Computed values

According to N12-SX, the orthorhombic GaAl4P4As(1 0 0) surface (Imm2, orthorhombic) (7.8 Å slab) has a computed direct gap E_g,dir of 2.056 eV.
According to hybrid DFT (HSE06), the monoclinic In3Al2AsSb4(1 0 0) surface (C2, monoclinic) (5.0 Å slab) has a computed direct gap E_g,dir of 1.406 eV.